DFT results

Formula & Method & D$_{calc}$ [g cm⁻³] & ⟨d$_{NN}$⟩ [Å] & Lattice parameter along the a axis [Å] & Mean distance between the platinum site and the 8 closest atoms [Å] & experiment \\
\hline
fluorite-type Al$_{2}$Pt & r²SCAN & 8.050 & 2.555 & 5.901 & 2.555 & density 7.963 g/cm³ (X-ray), a = 5.92 Å (cF12) \\